DFT results

cubic ReO3 (Pm-3m), r2SCAN structure by LAK → average Fermi velocity 9.00 ×10⁵ m/s
NbRh3 (P63/mmc), r2SCAN structure by r²SCAN → average Fermi velocity 5.47 ×10⁵ m/s
Y₂Pt (#62), r2SCAN structure, axes b < a < c by r²SCAN → average Fermi velocity 2.70 ×10⁵ m/s
Pd₅CdP (#123), r2SCAN structure by LAK → average Fermi velocity 6.96 ×10⁵ m/s
OsAl (Pm-3m), r2SCAN structure by GGA-PBEsol → average Fermi velocity 8.23 ×10⁵ m/s
ZrPtGe (#62), r2SCAN structure, axes b < a < c by r2SCAN + spin-orbit coupling (remark: its Fermi surface is small, so slight doping could change this greatly) → average Fermi velocity 3.02 ×10⁵ m/s
Re₂P (#62), r2SCAN structure, axes b < a < c by GGA-PBEsol → average Fermi velocity 4.89 ×10⁵ m/s
LaNiAsO (#129), r2SCAN structure by LAK → average Fermi velocity 5.26 ×10⁵ m/s
TaPt3 (Pmmn), r2SCAN structure, axes a < c < b by GGA-PBEsol → average Fermi velocity 4.17 ×10⁵ m/s
B33 ZrNi, r2SCAN structure, axes a < c < b by LAK (remark: the lattice has imaginary phonons at 295 K in one or more functionals) → average Fermi velocity 4.47 ×10⁵ m/s
KAu₃Sn₃ (#59), r2SCAN structure, axes a < b < c by LAK → average Fermi velocity 7.76 ×10⁵ m/s
SrRu₄Sb₁₂ (#204), r2SCAN structure by r²SCAN → average Fermi velocity 2.98 ×10⁵ m/s
TaNi3 (P21/m), r2SCAN structure, axes a < b < c by r²SCAN → average Fermi velocity 3.21 ×10⁵ m/s
YNiAl (#189), r2SCAN structure by LAK → average Fermi velocity 4.13 ×10⁵ m/s
ullmannite-type PdSbTe, r2SCAN structure by LAK → average Fermi velocity 5.65 ×10⁵ m/s
B82-Zr₂Al (#194), r2SCAN structure by GGA-PBEsol → average Fermi velocity 3.68 ×10⁵ m/s
K (#229), r2SCAN structure by LAK → average Fermi velocity 8.65 ×10⁵ m/s
Hf₂SnC MAX phase (#194), r2SCAN structure by LAK → average Fermi velocity 8.27 ×10⁵ m/s
Zr₂CuGe₄ (#63), r2SCAN structure, axes c < a < b by r2SCAN + spin-orbit coupling → average Fermi velocity 5.82 ×10⁵ m/s
WCoB (#62), r2SCAN structure, axes b < a < c by r²SCAN → average Fermi velocity 2.94 ×10⁵ m/s
NiAs-type IrSn, r2SCAN structure by LAK → average Fermi velocity 9.65 ×10⁵ m/s
NbVP (#62), r2SCAN structure, axes b < a < c by LAK → average Fermi velocity 4.27 ×10⁵ m/s
Sr2N (R-3m), r2SCAN structure by r²SCAN (remark: without dispersion, so weakly bound layers or chains may lie too far apart) → average Fermi velocity 5.20 ×10⁵ m/s
BaZn₂Sn₂ (#129), r2SCAN structure by r2SCAN + spin-orbit coupling → average Fermi velocity 10.1 ×10⁵ m/s
InTaS₂ (#187), r2SCAN structure by r²SCAN → average Fermi velocity 6.30 ×10⁵ m/s
LaCu₂Sn₂ (#129), r2SCAN structure by r2SCAN + spin-orbit coupling → average Fermi velocity 6.79 ×10⁵ m/s
Nb₂Te₃ (#12), r2SCAN structure, axes b < c < a by GGA-PBEsol (remark: without dispersion, so weakly bound layers or chains may lie too far apart) → average Fermi velocity 2.41 ×10⁵ m/s
CrB-type ScSi, r2SCAN structure, axes c < a < b by HSE → average Fermi velocity 5.92 ×10⁵ m/s
SrCo₂Al₉ (#191), r2SCAN structure by HSE → average Fermi velocity 8.82 ×10⁵ m/s
CsRh₂As₂ (#139), r2SCAN structure by r2SCAN + spin-orbit coupling → average Fermi velocity 5.93 ×10⁵ m/s
LuMo₆Se₈ Chevrel phase, r2SCAN structure by r²SCAN → average Fermi velocity 1.64 ×10⁵ m/s
CuAl2-type Zr₂Ni, r2SCAN structure by r²SCAN → average Fermi velocity 2.85 ×10⁵ m/s